Simulation summary

formula	symmetry	system	theory	remark	result
tetragonal Hf0.5Zr0.5O2 (P42/nmc) whose cation sites are 6.25% Ga and 6.25% Sc and whose O sites are 3.12% vacant for charge compensation	-	stress-free, one quasi-random Hf14Zr14Ga2Sc2O62 cell	r2SCAN+rVV10	-	average volume per cation 32.70 Å³
chlorotrimethylsilane on the bare TiN(100) surface	-	coverage 0.86 per nm², intact	RPA@PBEsol//r2SCAN+rVV10	not checked against measurements; at best metastable, as a reacted form is lower in r2SCAN+rVV10	adsorption energy (negative if bound) -0.50 eV
pristine (-111) facet of m-HfO2	-	one impact of a neutral 25 eV Ar atom, incident along the normal, aimed at a point 0.1 Å from the highest atom, which is O, on a line that passes 0.10 Å from O at the top and 1.82 Å from Hf 0.9 Å below the top, slab at 0 K	r2SCAN molecular dynamics	one trajectory, not a mean	deepest penetration of the argon projectile beneath the uppermost slab atom (negative if it stays above that atom) -0.59 Å; nearest approach of the impinging particle to any hafnium atom 2.55 Å; nearest approach of the impinging particle to any oxygen atom 1.58 Å; largest kinetic energy acquired by a recoiling O atom of the target 7.93 eV; largest kinetic energy acquired by a recoiling Hf atom of the target 3.03 eV
etch reaction of SiH2(SiH3)-SiH3 with NH4⁺/F⁻ (silicon cluster model, Si-Si bond breaking, aqueous)	-	3 further explicit waters, etchant at 1 mol/L, its parts already together, associative path	DLPNO-CCSD(T)/CBS//B3LYP-D4 plus ωB97M-V/SMD solvation	this method missed its lab check; the change with temperature is unreliable	log10 of the pseudo-first-order Eyring rate constant per bond in s⁻¹ at 80 °C and 1 mol/L preassociated etchant -6.9
amorphous Ga2O3	-	O atom (bonded to 3 Ga; 3.74 Å from the defect) at an O vacancy holding one H (charge -1; as H on metal; the missing O was bonded to 3 Ga; nearest metals Ga at 1.7 Å, Ga at 1.8 Å, Ga at 2.5 Å, Ga at 3.0 Å and Ga at 3.7 Å)	r2SCAN meta-GGA	such values missed their lab check; a learned potential made the glass; metals trap two of the electrons, and in HSE06 such forms are almost never as stable as charge +1	¹⁷O quadrupolar coupling constant C_Q 3.30 MHz; η (EFG) 0.69
gas-phase dissociative ionization e⁻ + TiEtCl2 → TiEtCl⁺ + Cl + 2 e⁻	-	-	B2GP-PLYP-D3(BJ)//ωB97X-D3(BJ)	not checked against measurements	thermodynamic energy threshold E_thr at 0 K 11.66 eV
wurtzite AlN	P63mc	Ru on Al's site, net spin 1 μB at charge +2 and 0 μB at charge +1	r2SCAN meta-GGA	such energies were too low in their lab check	vertical optical emission energy, conduction band to defect, charge +2 before capture 3.82 eV; optical ionization energy (vertical) for hole detrapping from charge +2 1.08 eV
SiC (4H polytype, (0001) surface, one H bound to each top Si)	-	reaction Si-H* + MoO2Cl2 → Si-Cl* + MoHO2Cl, 0.98 nm² cell	ωB97M-V//r2SCAN+rVV10	r2SCAN+rVV10 missed its lab check on barriers; on the hexagonally stacked one of this polytype's two terraces	transition-state energy relative to the adsorbed state 1.64 eV; TS energy relative to separated reactants 1.28 eV
otherwise bare Si(001)-(2×1) strained −3.0% in plane	-	reaction SiH2Cl* → SiH2* + Cl* (decomposition of an adsorbed fragment; the group's Cl moves to a surface Si atom that is three or more bonds from its site, and its Si atom bonds to a surface Si atom that is two bonds from its site) at the two atoms of one dimer (Si-SiH2Cl and Si-Cl), 2.22 nm² cell	transition-state theory on RPBE//r2SCAN+rVV10	r2SCAN+rVV10 missed its lab check on barriers; a state with two lone dangling bonds may have a lower, spin-polarized form	log10 of the rate constant in s⁻¹ at 400 °C 6.5; log10 of the rate constant in s⁻¹ at 600 °C 7.7; log10 of the rate constant in s⁻¹ at 800 °C 8.4; log10 of the rate constant in s⁻¹ at 1000 °C 8.9
non-crystalline In-Zn oxide of metal composition In:Zn = 1:5	-	O atom (neighbours Zn at 1.90 Å (which has 4 O), Zn at 2.00 Å (4 O), Zn at 2.00 Å (3 O), In at 2.37 Å (6 O); 3.14 Å from the defect) at interstitial H (charge -1; as H on metal; nearest metals Zn at 1.7 Å, Zn at 1.9 Å, Zn at 2.3 Å, Zn at 2.6 Å and Zn at 3.1 Å)	LAK ΔSCF on r2SCAN geometries	not checked against measurements; a learned potential made the glass; usually not the lowest form at this charge; without the cell's charged background, about 0.2 eV higher per unit of positive charge	O 1s core-level binding energy shift relative to the O average in the defect-free film 0.13 eV
non-crystalline InGaZnO4	-	O atom (bonded to 1 In, 1 Ga and 1 Zn; 2.84 Å from the defect) at an O vacancy (charge 0; the missing O was bonded to 3 In and 1 Zn; nearest metals In at 1.7 Å, Zn at 1.7 Å, In at 2.3 Å, In at 2.6 Å and Ga at 3.6 Å)	r2SCAN meta-GGA	such values missed their lab check; a learned potential made the glass	¹⁷O quadrupolar coupling constant C_Q 5.15 MHz; η (EFG) 0.43
Mg-substituted wurtzite ZnO (33.3% cation-site substitution)	-	(0001) film at -2% biaxial strain, one quasi-random Zn32Mg16O48 cell	GGA-PBEsol	not checked against measurements	unit-cell edge length a 3.180 Å; c lattice parameter 5.284 Å
transition state for gas-phase ligand exchange between Ni(CH2CHCH2)2 and AlH3 to give NiH(CH2CHCH2) and AlH2(CH2CHCH2)	-	singlet path, step 2 of 2	ωB97X-D3(BJ)	-	unsigned imaginary frequency νi 67 cm-1; additional inter-reactant Ni–Al bond distance 2.39 Å; Mayer bond order of the additional Ni–Al bond between the two reactants 0.40; additional inter-reactant Ni–H bond distance 1.82 Å; Mayer bond order of the additional Ni–H bond between the two reactants 0.22; overall charge on the first reactant's atoms by Hirshfeld (stockholder) partitioning 0.02 e
gas-phase dissociative electron attachment e⁻ + ZnCl(Me-amd) → ZnCl + Me-amd⁻	-	Me-amd: N,N'-dimethylacetamidinato	B2GP-PLYP-D3(BJ)//ωB97X-D3(BJ)	not checked against measurements	thermodynamic energy threshold E_thr at 0 K 2.05 eV
gaseous SnCl2(dmae)	-	name: dichloro(2-dimethylaminoethoxo)tin	ωB97M-V//ωB97X-D3(BJ)	not checked against measurements	adiabatic ionisation energy 6.49 eV
gaseous bis(hexafluoroacetylacetonato)palladium (Pd(hfac)2)	-	Pd atom (bonded to 4 O), isolated molecule	r2SCAN ΔSCF on r2SCAN+rVV10 geometries	its lab check passed, but lacked some of these elements; functionals disagree widely; less sure for a transition metal in a compound	core-level Pd 3d5/2 binding-energy shift (relative to Pd bonded to 8 C in gaseous PdCp(allyl)) 1.79 eV; initial-state part of the Pd 3d5/2 shift (relative to Pd bonded to 8 C in gaseous PdCp(allyl)) 1.98 eV; final-state (screening) part of the Pd 3d5/2 shift (relative to Pd bonded to 8 C in gaseous PdCp(allyl)) -0.19 eV
RhCl2 adsorbate on Rh(111)	-	-	rev-vdW-DF2	-	d_min(Rh_ads-Rh_surf) 2.48 Å; minimum adsorbate–surface Cl–Rh distance 2.40 Å; length of the longest Rh-Cl bond within the adsorbed species 2.35 Å
Ti(OEt)4 adsorbed on bare C54-TiSi2(001)	-	coverage 0.64 per nm², intact	optB88-vdW	the thin slab distorts; the surface is metastable, as it has a lower form	shortest O-Ti bond length between adsorbate and surface 1.95 Å
In-Ga-Zn oxide (amorphous, 1:1:2 metal atomic ratio)	-	O atom (bonded to 4 Zn; 2.92 Å from the defect) at interstitial H (charge +1; as a hydroxyl; nearest metals Zn at 2.5 Å, Zn at 2.6 Å, In at 2.8 Å, Zn at 2.8 Å and Zn at 2.9 Å)	LAK on r2SCAN geometries	such values missed their lab check; a learned potential made the glass	¹⁷O quadrupolar coupling constant C_Q -0.82 MHz
bulk MgF2	P42/mnm	etch reaction MgF2(s) + 2 HCl(g) → MgCl2(g) + 2 HF(g)	RPBE//r2SCAN+rVV10	only r2SCAN+rVV10 has a lab check's verdict	ΔE_rxn per atom removed (overall reaction) 2.69 eV
V_W–Vac_S defect complex in free-standing monolayer 2H-WS2	-	-	HSE06 hybrid DFT	not checked against measurements	Eb for neutral defects (positive if bound) 0.20 eV
Nb vacancy on Al-terminated D022 Al3Nb(110)	-	ideal cut, lowest-energy termination	RPBE + transition-state theory with r2SCAN vibrations	the same calculation in r2SCAN missed its lab check on pure metals' adatoms; a lower path may exist; an unusually large prefactor, for which the harmonic approximation is untested	log10 of the defect diffusion coefficient along [-110] in cm²/s at 300 °C -36.2; log10 surface mass diffusivity δD [cm³/s], stoichiometric crystal, [-110] direction, 100 °C -89.9; log10 surface mass diffusivity δD [cm³/s], stoichiometric crystal, [-110] direction, 300 °C -60.3; log10 surface mass diffusivity δD [cm³/s], stoichiometric crystal, [-110] direction, 400 °C -52.1
gas-phase reaction MoCp(CO)2(NO) → Mo(CO)2(NO) + Cp	-	-	a collision-limit estimate on PBE0-D3(BJ) with Lindemann falloff	not checked against measurements	decadic logarithm of the maximum rate coefficient in s⁻¹ at 300 °C in 100 Pa of N2 -23.1
elementary step HCOOH* → COOH* + H* on EtCp-covered Ru(0001) (1.9 EtCp nm⁻²)	-	1.59 nm² cell	rev-vdW-DF2	this method missed its lab check on clean surfaces' barriers	Ea from the adsorbed reactant 0.32 eV; activation barrier for the back reaction starting from separately adsorbed products 1.13 eV